Calculated properties

RhBaSbO6 [P312], S_O, 5.56% S-doped | TASK | net spin magnetization integrated over the cell: 6 μ_B | largest single-site spin moment (m_max): 1.157 μ_B
pyrochlore calcium pyroantimonate, Vac_Ca^{0}, 44 atoms per supercell | r²SCAN | net spin magnetization integrated over the cell: 2 μ_B | largest single-site spin moment (m_max): 0.874 μ_B
CuCsC2 [P4_2/mmc], P_C, substituted fraction x = 1/16 | r²SCAN | net spin magnetization integrated over the cell: 1 μ_B | largest single-site spin moment (m_max): 0.261 μ_B
orthorhombic perovskite lanthanum manganite, Mn_La^{0}, 40 atoms per supercell | r2SCAN+rVV10 | net spin magnetization integrated over the cell: 36 μ_B | largest single-site spin moment (m_max): 4.300 μ_B
mercury(II) bromide [P-3m1], Cu_i^{0}, 27 atoms per supercell | rev-vdW-DF2 (remark: doubtful: the moment doesn't fit the electron count, so bands are partly filled on this k-mesh) | net spin magnetization integrated over the cell: 0.749 μ_B | largest single-site spin moment (m_max): 0.194 μ_B
TaRbSBr4 [C2], Rb_i^{0}, 28 atoms per supercell | r2SCAN+D3(BJ)-ATM | net spin magnetization integrated over the cell: 1 μ_B | largest single-site spin moment (m_max): 0.281 μ_B
Zr2Ti2CrN5 [R3m], neutral Zr vacancy (site 2 of 2), 40-atom cell | HSE (remark: doubtful) | net spin magnetization integrated over the cell: 11.07 μ_B
CrRb2F5 [P4/mmm], F_i^{0}, 32 atoms per supercell | r2SCAN+rVV10 (remark: doubtful) | net spin magnetization integrated over the cell: 0.019 μ_B | largest single-site spin moment (m_max): 2.318 μ_B